Zr5CN4(01-12) slab in R-3m
functional: r2SCAN
workfunction: 3.09 eV

rock-salt MgTe, hydrogen interstitial
functional: r²SCAN, against HSE06's band edges
E_f(H_i⁺, EF = E_VBM): 1.05 eV

Pt11RuTm4 in P4/m, boron interstitial
functional: r2SCAN
remark: 4f moments left out
interstitial boron binding energy: 2.74 eV
volume change on inserting one B atom: 3.5 Å³
change in total cell magnetisation on addition of one boron atom: 1.8 μ_B

Ir2Mo in Cmcm
functional: r2SCAN
ρ_calc: 18.33 g/cm3
ΔE vs. competing phases: 12 meV atom⁻¹
atomization energy per atom: 6.98 eV per atom
electronic density of states at the Fermi level N(EF): 0.65 per eV per atom

Pt2Ti4C2N in P-3m1
functional: PBEsol
elastic shear modulus: 115 GPa
tensile modulus: 299 GPa

CsHf2N3 in P-3m1
functional: r2SCAN
net magnetic moment μ: 0.00 Bohr magnetons per atom

Ga2GeO5 in C2/c
functional: an optimally tuned hybrid with spin-orbit coupling
computed electronic band gap: 5.27 eV

Tl2TiO3 in Cmc21
functional: HSEsol
net magnetic moment μ: 0.00 Bohr magnetons per atom

Zr5Cs4O12 in P-3m1
functional: r²SCAN+rVV10
enthalpy of formation: -3.15 eV per atom

HgTlIn2P4 in I-42m, (105) surface
functional: r²SCAN+rVV10
workfunction: 4.67 eV

BaTeI in Immm, tellurium-site antimony
functional: the study of a defect (r²SCAN+rVV10, against HSE06's band edges, with one trapped carrier's self-interaction removed)
ΔHf of the defect at EF = E_VBM + Eg/2 in its most favorable growth limit: 1.94 eV

MoMgN2(0001) slab in P6_3/mmc
functional: r2SCAN
γ_surf: 2.73 J m-2

B-Ta2O5
functional: r²SCAN+rVV10
net magnetic moment μ: 0.00 Bohr magnetons per atom

Al3NiCo4Fe2 in R-3m
functional: r2SCAN
atomic volume: 11.5 Å3/atom

CsGaTiGeO6 in C2
functional: derived from HSE06, and from the study of self-trapping (r²SCAN, with the carrier's self-interaction removed), with any spin-orbit correction
computed bandgap with any SOC correction, minus the depth of the electron polaron level: 3.48 eV

VTi4N5 in I4/m
functional: r2SCAN
max. atomic moment: 1.43 μ_B
μ_0M_s: 0.00 T
magnitude of the spin polarisation P at the Fermi energy: 0.00 %
energy advantage of parallel spin alignment over the best alternative arrangement: -69 meV per magnetic atom

Cu2SiO3 in P41
functional: HSE06
computed direct band gap: 3.44 eV
ρ_calc: 3.15 g/cm3
ΔE vs. competing phases: 49 meV atom⁻¹

InScAg2S4 in I-4
functional: r²SCAN+rVV10
computed electronic band gap: 1.90 eV

CuSrF4 in Pnma
functional: r²SCAN+rVV10
ρ_calc: 4.62 g/cm3
ΔE vs. competing phases: 50 meV atom⁻¹
atomization energy per atom: 4.64 eV per atom

Y2Zr3Ta2C6 in R-3m
functional: r2SCAN
atomic volume: 14.2 Å3/atom

Ga3Mg2Ag2NaS8(120) slab in P2
functional: r2SCAN
γ_surf: 0.53 J m-2

Ta3C in R-3m, (10-14) surface
functional: r2SCAN
γ_surf: 2.57 J m-2

Ti2Nb2N5 in Cmcm
functional: PBEsol
ρ_calc: 6.18 g/cm3
electronic density of states at the Fermi level N(EF): 0.22 per eV per atom

LiMg3Ti7SiO16 in P1
functional: r²SCAN+U
elastic shear modulus: 71 GPa
tensile modulus: 184 GPa